{"formula": "monoclinic Gd2 Mn2 O7", "sg": "#12", "xc": "PBEsol", "lattice parameter along the a axis [Å]": 7.149, "b lattice parameter [Å]": 9.026, "cell length c [Å]": 5.013, "D_calc [g/cc]": 5.618, "average nearest-neighbor distance [Å]": 1.856, "conventional unit cell angle β [°]": 101.4}